According to r2SCAN+rVV10, the etch step *TaOF + *F → TaOF2(g) (the Ta is an adatom, and takes F from the terrace) on Ta(110) with 3.3 F per nm² on its terrace (1.23 nm² cell) has a tantalum-fluorine distance in the transition-state geometry, for the bond that forms of 2.31 Å, an interatomic Ta-F distance in the activated complex (bond cleaved by the reaction) of 3.53 Å and a lower limit of the imaginary vibrational frequency at the transition state of 81 cm⁻¹.